First-principles data

1. ordered Ba0.5Sr0.5TiO3 (Fm-3m), +2.4% biaxial strain in the (110) plane, other dimensions held: CHGNet 0.3.0 (machine-learned potential) energy relative to the unstrained cell 15.97 meV/atom, mean in-plane stress, positive in tension 8.092 GPa
2. CdSnSiGeO7 (P1), +2% biaxial strain in the (001) plane, other dimensions held: SevenNet-0+D3(BJ) (machine-learned potential) energy relative to the unstrained cell 9.912 meV/atom, mean in-plane stress, positive in tension 5.983 GPa
3. PbZrO3 (lead(II) zirconate) (Amm2), -1.5% biaxial strain in the (100) plane: PBEsol energy relative to the unstrained cell 5.573 meV/atom, mean in-plane stress, positive in tension -4.246 GPa
4. TiTaVSi6 (P2), -1% biaxial strain in the (001) plane: MACE-MPA-0 (machine-learned potential) energy relative to the unstrained cell 4.322 meV/atom, mean in-plane stress, positive in tension -5.113 GPa
5. ordered GaP0.5Sb0.5 (P-4m2), +3% biaxial strain in the (001) plane, other dimensions held: PBE+D3(BJ) energy relative to the unstrained cell 18.73 meV/atom, mean in-plane stress, positive in tension 3.817 GPa
6. trigonal lithium metaniobate, +2.4% biaxial strain in the (10-10) plane: PET-OMAD-S (machine-learned potential) energy relative to the unstrained cell 8.539 meV/atom, mean in-plane stress, positive in tension 5.166 GPa
7. Cu5NiSn2 (Amm2), -3% biaxial strain in the (010) plane: r²SCAN (remark: doubtful) energy relative to the unstrained cell 11.51 meV/atom
8. ordered PbS0.25Se0.75 (P4/mmm), -4.5% uniaxial strain along [001], other dimensions held: PBEsol (remark: doubtful) energy relative to the unstrained cell 29.85 meV/atom
9. Ti2MoCN2 (P-3m1), +2.4% uniaxial strain along [1-100], other dimensions held: MACE-MPA-0 (machine-learned potential) energy relative to the unstrained cell 6.855 meV/atom, uniaxial stress, positive in tension 8.855 GPa
10. ordered Ga1.5Al0.5O3 (Cm), +1.5% uniaxial strain along [001], other dimensions held: PBE energy relative to the unstrained cell 2.149 meV/atom, uniaxial stress, positive in tension 4.607 GPa
11. Mg2CdO3 (Immm), -3% biaxial strain in the (001) plane: PET-OMat-S+D3(BJ) (machine-learned potential) energy relative to the unstrained cell 19.05 meV/atom, mean in-plane stress, positive in tension -9.756 GPa
12. ZrTiSeS3O2, freestanding sheet, +4% biaxial strain in its plane: PET-OMat-S (machine-learned potential) energy relative to the unstrained cell 21.21 meV/atom, mean in-plane stress, positive in tension 3.647 N/m
13. zinc blende aluminium nitride, +2% uniaxial strain along [001], other dimensions held: PBE energy relative to the unstrained cell 3.633 meV/atom, uniaxial stress, positive in tension 5.611 GPa
14. defect chalcopyrite cadmium gallium telluride, +0.75% uniaxial strain along [001]: SevenNet-0 (machine-learned potential) energy relative to the unstrained cell 0.108 meV/atom, uniaxial stress, positive in tension 0.141 GPa
15. Au3CuSn4 (C2/m), +2% biaxial strain in the (001) plane: SevenNet-0 (machine-learned potential) energy relative to the unstrained cell 2.540 meV/atom, mean in-plane stress, positive in tension 0.904 GPa
16. ordered SnZr0.5Ti0.5O3 (Amm2), -1.5% biaxial strain in the (001) plane: PBE energy relative to the unstrained cell 5.147 meV/atom, mean in-plane stress, positive in tension -3.730 GPa
17. Hf2TaNi2Si3 (Cm), -2.4% biaxial strain in the (001) plane: SevenNet-0 (machine-learned potential) energy relative to the unstrained cell 13.37 meV/atom, mean in-plane stress, positive in tension -5.914 GPa
18. ZnTe (zinc telluride) (F-43m), +3% uniaxial strain along [110], other dimensions held: r²SCAN energy relative to the unstrained cell 6.768 meV/atom, uniaxial stress, positive in tension 2.495 GPa
19. epsilon-cobalt monosilicide, -0.5% biaxial strain in the (001) plane: PBE energy relative to the unstrained cell 0.723 meV/atom, mean in-plane stress, positive in tension -2.040 GPa
20. Sc5In2N7 (C2/m), -0.75% biaxial strain in the (001) plane: PBEsol energy relative to the unstrained cell 1.950 meV/atom, mean in-plane stress, positive in tension -3.395 GPa
21. ordered Cd0.5Hg0.5S0.5Te0.25Se0.25 (Pm), +2.4% uniaxial strain along [001]: MACE-MPA-0+D3(BJ) (machine-learned potential) energy relative to the unstrained cell 1.683 meV/atom, uniaxial stress, positive in tension 0.784 GPa
22. Ag2PdSn (Pm), -3% uniaxial strain along [001], other dimensions held: MACE-MPA-0 (machine-learned potential) energy relative to the unstrained cell 6.783 meV/atom, uniaxial stress, positive in tension -4.262 GPa
23. PbF2 (Fm-3m), +1.5% biaxial strain in the (111) plane: LDA energy relative to the unstrained cell 2.340 meV/atom, mean in-plane stress, positive in tension 1.535 GPa
24. SiO2 (silicon(IV) oxide) (P6_422), +3% biaxial strain in the (0001) plane: PBE energy relative to the unstrained cell 11.06 meV/atom, mean in-plane stress, positive in tension 4.333 GPa